Computed values

V2HfC (#129)
functional: r²SCAN
total magnetic moment per atom: 0.00 μB/atom

magnesium ferrite (#166)
functional: r2SCAN, by a search for non-collinear orders
M_tot (noncollinear): 0.00 μB per formula unit

Ca2PdZrO6 (P21/m)
functional: r²SCAN
E_f: -2.60 eV atom⁻¹

ZrCuSbO5 (#1)
functional: r2SCAN+rVV10
remark: the magnetic order is undecided
largest local moment: 0.60 Bohr magnetons
magnetic polarization J: 0.00 T
magnitude of the spin polarization at the Fermi level: 0.00 %

Ag4NiPa (#63)
functional: r²SCAN
E_f: -0.05 eV atom⁻¹

VFe2O5 (#36)
functional: r2SCAN+U
energy gain of the most stable altermagnetic configuration over the lowest non-altermagnetic one: -58.4 meV per magnetic atom

Mn2NaO4 (#62)
functional: r2SCAN+U
B0: 119 GPa

Ba3B19O7 (P21)
functional: r²SCAN
total magnetic moment per atom: 0.00 μB/atom

RuTeS (#14)
functional: r2SCAN+rVV10
theoretical Eg^dir: 1.20 eV

manganese tungsten oxide (#13)
functional: r2SCAN+U
total magnetic moment per atom: 0.00 μB/atom

Ca3IrO5 (P-1)
functional: r2SCAN+rVV10
largest local moment: 0.48 Bohr magnetons
magnetic polarization J: 0.00 T
min(E_non-FM) − EFM: -5 meV per magnetic atom

HfZn3 (Pm-3m)
functional: r²SCAN
E_f: -0.22 eV atom⁻¹

CrVTiC(1 1 2) slab (#129)
functional: r²SCAN
work function Φ: 3.86 eV

Sn2Pd2S15 (#1)
functional: r2SCAN+rVV10
B0: 25 GPa

Nb8Ge (#69)
functional: r²SCAN
theoretical band gap Eg: 0.00 eV

Cu3ScO6 (C2/c)
functional: r²SCAN
E_f: -1.35 eV atom⁻¹

dititanium trioxide (#71)
functional: HSE
theoretical band gap Eg: 0.40 eV
experiment: Ti2O3 (corundum): band gap 0.1 eV (approximate, low-temperature semiconducting phase)

NiMnSc6 (#81)
functional: r²SCAN
atomic volume: 21.4 Å³/atom

CuGa2RhS5 (Cmcm)
functional: r2SCAN+rVV10
theoretical band gap Eg: 0.00 eV

AgCaSe2 (#8)
functional: r²SCAN
atomic volume: 25.6 Å³/atom

double perovskite RuNiLa2O6
functional: r2SCANh
total magnetic moment per atom: 0.00 μB/atom

Al3In2N5 (#36)
functional: r²SCAN
E_f: -1.00 eV atom⁻¹

Ni2La5As (#11), nonmagnetic calculation
functional: r²SCAN
atomic volume: 26.9 Å³/atom

NbLi3O3 (#143)
functional: r²SCAN
E_f: -2.27 eV atom⁻¹